{"compound": "luzonite-type In0.25Ga0.75P", "method": "PBE", "excess enthalpy over a mechanical mixture of F-43m InP and F-43m GaP [meV atom⁻¹]": 17.23}